We ran PET-OMAD-S (machine-learned potential) on orthorhombic HfPbGe2O8 (space group No. 65) and found that its shear modulus (Hill average) is 86.65 GPa, its Young's modulus (Hill average) is 227.1 GPa, its Poisson's ratio (Hill average) is 0.310, its longitudinal speed of sound in a polycrystal is 6.251 km/s, its transverse speed of sound in a polycrystal is 3.279 km/s and its elastic Debye temperature is 486.3 K.
When trigonal CsZnInCl6 (space group No. 149) is calculated with PET-OMAD-S (machine-learned potential), the shear modulus (Hill average) is 7.31 GPa, the Young's modulus (Hill average) is 19.36 GPa, the elastic constant C11 is 35.51 GPa, the elastic constant C12 is 16.23 GPa, the elastic constant C13 is 12.03 GPa and the elastic constant C33 is 21.56 GPa.
We ran PET-OMAD-S (machine-learned potential) on tetragonal YPd5Sn (space group No. 123) and found that its shear modulus (Hill average) is 48.05 GPa, its Young's modulus (Hill average) is 128.8 GPa, its elastic constant C11 is 179.5 GPa, its elastic constant C12 is 110.3 GPa, its elastic constant C13 is 114.3 GPa and its elastic constant C33 is 175.6 GPa.
We ran DFT-PBEsol on BeAl2TeSe3 (space group P1) and found that its shear modulus (Hill average) is 28.23 GPa, its Young's modulus (Hill average) is 70.25 GPa, its highest zone-centre vibration of the computed cell is 491.6 cm⁻¹, its energy of mixing from BeAl2Te4 and BeAl2Se4 in the I-4 structure is 14.94 meV/atom, its Poisson's ratio (Hill average) is 0.244 and its longitudinal speed of sound in a polycrystal is 4.394 km/s.
We ran MACE-MPA-0 (machine-learned potential) on monoclinic ZnHg4SSeTe3 (space group No. 8) and found that its shear modulus (Hill average) is 13.67 GPa, its Young's modulus (Hill average) is 36.40 GPa, its Poisson's ratio (Hill average) is 0.331, its longitudinal speed of sound in a polycrystal is 2.763 km/s, its transverse speed of sound in a polycrystal is 1.389 km/s and its elastic Debye temperature is 146.2 K.
When tetragonal TiCo4Ag3 (space group No. 139) is calculated with EAM (force field), the shear modulus (Hill average) is 49.83 GPa, the Young's modulus (Hill average) is 134.6 GPa, the elastic constant C11 is 195.0 GPa, the elastic constant C12 is 124.6 GPa, the elastic constant C13 is 135.7 GPa and the elastic constant C33 is 171.7 GPa.
When monoclinic Ba3SrZn2Bi2Sb2 (space group No. 6) is calculated with PET-OMat-S (machine-learned potential), the shear modulus (Hill average) is 14.14 GPa, the Young's modulus (Hill average) is 36.49 GPa, the Poisson's ratio (Hill average) is 0.290, the longitudinal speed of sound in a polycrystal is 2.876 km/s, the transverse speed of sound in a polycrystal is 1.565 km/s and the elastic Debye temperature is 155.8 K.
We ran PET-MAD-S 1.6 (machine-learned potential) on rhombohedral In3Al2NAs4 (space group No. 160) and found that its shear modulus (Hill average) is 32.49 GPa, its Young's modulus (Hill average) is 84.22 GPa, its elastic constant C11 is 115.6 GPa, its elastic constant C12 is 45.15 GPa, its elastic constant C13 is 40.05 GPa and its elastic constant C33 is 139.7 GPa.